First-principles data

When Ni₆Co₂FeMn₃ in Pmm2, orthorhombic is calculated with HSE06 (remark: doubtful: it includes the strain energy of another functional's geometry), the ΔEf is -0.09 eV atom⁻¹. When AuCa₂O₂Cl in R-3m, rhombohedral is calculated with PBEsol, the ΔEf is -2.20 eV atom⁻¹. We ran PBEsol on Al₄Pt₂Ni in C2/m, monoclinic and found that its ΔEf is -0.63 eV atom⁻¹. We ran PBEsol on AlNiGe in F-43m, cubic and found that its ΔEf is -0.46 eV atom⁻¹.